Simulation summary

Formula & Space group & Method & Result \\
\hline
La$_{2}$AgO$_{4}$ & I4/mmm, No. 139 & r2SCAN meta-GGA & interband contribution to ε$_{2}$ at 0.5 eV 0.00; interband contribution to ε$_{2}$ at 0.75 eV 0.00; interband contribution to ε$_{2}$ at 1 eV 0.00; interband contribution to ε$_{2}$ at 1.25 eV 0.06; interband contribution to ε$_{2}$ at 1.5 eV 0.07; interband contribution to ε$_{2}$ at 2 eV 0.39 \\
KOsF$_{6}$ & R-3, No. 148 & r2SCAN meta-GGA & avg. Bader vol. (K) 19.3 Å3; avg. Bader vol. (Os) 10.3 Å3; avg. Bader vol. (F) 14.6 Å3 \\
FrOCN & Ima2 & r2SCAN meta-GGA & elastic constant C$_{11}$ 29.9 GPa; elastic constant C$_{12}$ 12.6 GPa; elastic constant C$_{13}$ 12.2 GPa; elastic constant C$_{22}$ 26.3 GPa; elastic constant C$_{23}$ 14.2 GPa; elastic constant C$_{33}$ 26.6 GPa \\
Mg$_{3}$Cu$_{2}$Zn$_{7}$ & R-3m, No. 166 & r2SCAN meta-GGA & interband contribution to ε$_{2}$ at 3 eV 12; interband contribution to ε$_{2}$ at 5 eV 2.9 \\
RbGe$_{2}$N$_{3}$ & Cmc2$_{1}$, No. 36 & r2SCAN meta-GGA & electron effective mass along the c axis 0.22 m₀; effective electron mass in the b direction 0.22 m₀; electron effective mass along the a axis 0.25 m₀ \\
La$_{2}$As$_{4}$O$_{9}$ & P-1, No. 2 & r2SCAN meta-GGA & atomic volume 16.5 Å³ per atom \\
CuCrTiS$_{4}$ & Ima2, No. 46 & r2SCAN meta-GGA & net magnetic moment μ 0.00 μB per atom \\
Cs2AgU2S6 & C2/m & r²SCAN+rVV10 & μ$_{0M}$ 0.10 T \\
Zr3RhPdAuZn3 & P-6 & r2SCAN meta-GGA & electron occupation of the 5d subshell per gold atom 9.6; gold 5d band centre (filled states only, Fermi level at zero) -5.31 eV; electron occupation of the 3d subshell per zinc atom 9.9; zinc 3d band centre (filled states only, Fermi level at zero) -7.32 eV \\
SrY2Zn3 & P4/mmm & r2SCAN meta-GGA & real part ε$_{1}$ of the complex permittivity for 633 nm light -2.3; imaginary dielectric function ε$_{2}$(633 nm) 15 \\
Pd$_{6}$AuSn & C2/m, No. 12 & r2SCAN meta-GGA & elastic constant C$_{46}$ 9.9 GPa \\
CaSn2O3 & Pnma & r²SCAN+rVV10 & DOS effective mass m*$_{DOS}$ (holes) 2.7 m₀; N$_{v}$ at room temperature 1.1e+20 cm^-3; valence-band separation E$_{v1}$ − E$_{v2}$ 0.15 eV \\
SrPuN$_{2}$ & R-3m, No. 166 & r2SCAN meta-GGA & effective hole mass parallel to the ab plane 1.9 m₀; hole effective mass along the c axis 0.62 m₀ \\
Sr$_{2}$Zn$_{4}$InGa$_{3}$ & P-4m2, No. 115 & r2SCAN meta-GGA & calculated band-gap energy 0.00 eV \\
Mg$_{6}$PdO$_{8}$ & Fm-3m, No. 225 & r²SCAN+SOC & valence-band spin splitting Δ$_{v}$ 0.00 meV; coefficient α of the SOC-induced valence-band spin splitting 0.00 eV Å; CB spin splitting 0.00 meV; spin-splitting parameter α of the conduction band 0.00 eV Å \\
Ta6MoCr & I4/mmm & r2SCAN meta-GGA & net magnetic moment μ 0.15 μB per atom \\